{"compound": "CHNH₂ on the Al/Sc-terminated (111) surface of Al₃Sc", "method": "r2SCAN+rVV10//rev-vdW-DF2", "remark": "the same calculation in rev-vdW-DF2 missed its lab check", "formation energy (against CH4(g), NH3(g) and H2(g)) [eV]": 0.75}
{"compound": "(101)-oriented α-cristobalite SiO₂ with a single-silanol surface concentration of 4.9 × 10¹⁴ cm⁻²", "system": "surface O atom (bonded to Si, and to Mo of the adsorbate; 0.3 Å below the adsorbate-free surface's top heavy atom) beside the adsorbed product of the step O-Mo(NMe2)3* → O-MoH(NMe2)2* + MeN=CH2 (earlier: Mo(NMe2)4 binds at O-H and loses NMe2 as HNMe2), adsorbed at a surface density of 0.61 × 10¹⁴ per cm²", "method": "PBEsol ΔSCF on r2SCAN+rVV10 geometries", "remark": "its lab check passed, but had no case like this; not fully relaxed in its magnetic state; the product may have lower forms", "core-level O 1s binding energy (from the vacuum level of the adsorbate-free surface, calibrated to one measured line) [eV]": 536.92, "core-level O 1s binding-energy shift (relative to the substrate's own line) [eV]": -1.02}
{"compound": "gas-phase reaction MgCp2(NH3) → MgCp2 + NH3", "method": "ωB97M(2)//PBE0-D3(BJ)", "remark": "not checked against measurements", "bond dissociation enthalpy at 298 K [kJ/mol]": 34.0}
{"compound": "vacancy-compensated Lu-doped HfO₂ in the antipolar Pbca structure, 18.8% Lu on cation sites, 4.69% V_O on O sites", "system": "σ = 0, single SQS configuration, Hf₂₆Lu₆O₆₁", "method": "HSE06 on r2SCAN+rVV10 geometries", "remark": "not checked against measurements; the polar phase is strongly distorted; a more distorted form of the stress-free polar phase is lower", "energy relative to the polar Pca21 phase [meV per formula unit]": -25.9}
{"compound": "gas-phase reaction MoOF4 + Si(OCH3)(OSiH3)3 → MoO(OSi(OSiH3)3)F3 + CH3F", "system": "second reactant: a molecular model of a methoxy group; surface modeled: silica", "method": "ωB97M-V//ωB97X-D3(BJ)", "remark": "not checked against measurements; the new group bends back onto the metal, which a surface may not allow", "reaction enthalpy at 298 K [kJ/mol]": -11.2, "Gibbs energy of reaction at 100 °C and 1 bar [kJ/mol]": 5.3, "Gibbs energy of reaction at 200 °C and 1 bar [kJ/mol]": 9.0, "Gibbs energy of reaction at 300 °C and 1 bar [kJ/mol]": 12.6, "Gibbs energy of reaction at 400 °C and 1 bar [kJ/mol]": 16.2}
{"compound": "H interstitial in amorphous In-Ga-Zn-O (In:Ga:Zn = 2:1:1)", "system": "171-atom supercell, sample 5, EF at the CBM, referenced to ½H₂", "method": "DFT-r2SCAN", "remark": "a learned potential made the glass; the activation energy is too high, to judge by measurements", "lowest formation energy plus long-range migration barrier (charge +1) [eV]": 0.03}
{"compound": "clean Ir(111) surface", "system": "Cl atom (in Cl2Si; bonded to Si, and to Ir of the surface) of reacted Si2Cl6 (split into Cl2Si (on Ir), Cl3Si (on Ir) and Cl (on Ir)), adsorbed at a surface density of 0.98 × 10¹⁴ per cm²", "method": "r2SCAN+rVV10", "remark": "other products may be lower", "bond length Cl-Si [Å]": 2.16, "bond length Cl-Ir (to the surface) [Å]": 2.57, "height above the adsorbate-free surface's top heavy atom [Å]": 2.6}
{"compound": "gaseous TiCl(OH)⁻", "system": "doublet, anion of: chloro(hydroxo)titanium", "method": "r2SCAN-D4//ωB97X-D3(BJ)", "electronic energy of the quartet relative to the doublet [eV]": 0.04}
{"compound": "monoclinic HfO₂(001) surface, aminated to give 3.8 bridging NH₂ and 3.8 bridging OH per nm², onto which 3.8 HCl per nm² have been adsorbed", "system": "1.05 nm^2 surface supercell", "method": "RPBE//r2SCAN+rVV10", "remark": "a rebuilt layer, which a real surface needn't reach; the starting surface has a lower form", "shift of the vacuum level from the unmodified surface (against the potential deep in the slab) [eV]": -0.02}
{"compound": "Si3Ge (P-4m2) with In on 1.56% of the Ge sites (1.9×10²⁰ cm⁻³)", "system": "ordered alloy, periodic array of neutral dopants, at the undoped r2SCAN lattice, no spin-orbit coupling", "method": "LAK on r2SCAN geometries", "remark": "not checked against measurements", "energy of the conduction valley at 0.33 of the way from Γ to Z relative to the band edge (undoped host) [eV]": 0.156, "change on doping in the energy of the conduction valley at 0.33 of the way from Γ to Z relative to the band edge [eV]": -0.002}
{"compound": "substrate-free Hf₀.₅Zr₀.₅O₂ film with a thickness of 6 cation layers, cut parallel to the (100) plane of the polar Pca21 crystal", "system": "polar axis c, Hf and Zr in alternate planes, 1×2 cell, bare, doped with 2 Gd for Hf and 1 O vacancy per 51 Å² cell, dopants in the second cation layer at the face with the lower vacuum level before doping", "method": "one-shot HSE06 on r2SCAN+rVV10 orbitals and geometries", "remark": "the same calculation in r2SCAN+rVV10 missed its lab check; the doped film is only metastable; the doped film is only metastable with the dopants in the middle", "segregation energy from the film's middle (negative if favorable) [eV per Gd]": -0.048}
{"compound": "gaseous WEtF5", "method": "PBE0-D3(BJ)", "dipole moment [D]": 2.45, "HOMO energy [eV]": -8.97, "calculated HOMO-LUMO gap [eV]": 5.06, "zero-point energy [kJ/mol]": 201.8, "standard entropy at 298 K [J/(mol K)]": 425, "harmonic wavenumber of the strongest infrared band [cm-1]": 700}
{"compound": "clean Ru(0001) surface", "system": "reaction HfCp(NMe2)3 → Hf(C5H5)(NMe2)2* + NMe2* (HfCp(NMe2)3 = (cyclopentadienyl)tris(dimethylamido)hafnium) at a full inhibitor layer of butanal (bound by butanal → C4H7O* + ½ H2; 3.8 per nm²), simulation cell cross-section 1.57 nm²", "method": "r2SCAN+rVV10", "remark": "an unconfirmed saddle", "reacting Hf-N distance at the transition state [Å]": 3.37, "reacting N-Ru distance at the transition state [Å]": 2.09}
{"compound": "O3 adsorbed on Si0.5Ge0.5(100)-(2×1), with one Cl on each dimer atom", "system": "coverage 0.82 per nm², reacted: split into 2 × O (on Si) and O (on Ge and Si), 2 O-O bonds opened", "method": "r2SCAN+rVV10", "remark": "not checked against measurements; one random arrangement of the alloy; other products may be lower", "reactive adsorption energy from the gas (negative if exothermic) [eV]": -12.45}
{"compound": "RuO4 adsorbed on bare rutile SnO2(110)", "system": "coverage 0.78 per nm², intact", "method": "RPBE-D3//r2SCAN+rVV10", "remark": "not checked against measurements; depends on the slab's thickness", "adsorption energy (negative if bound) [eV]": -0.82}
{"compound": "carbon", "space_group": "No. 227", "system": "C-H pair (Cᵢ–Hᵢ), charge 0, spin 1/2, about Cs symmetry, nucleus: C with 1 H at 1.01 Å and 3 C at 1.32 to 1.44 Å, part of the defect, 1.32 Å from the atom with the most spin", "method": "PBEsol on HSE06 geometries", "isotropic ¹³C hyperfine coupling a [MHz]": -20.0, "axial ¹³C hyperfine coupling b (A∥ = a + 2b) [MHz]": -2.51, "net spin on the atom (in its Voronoi cell) [electrons]": 0.009}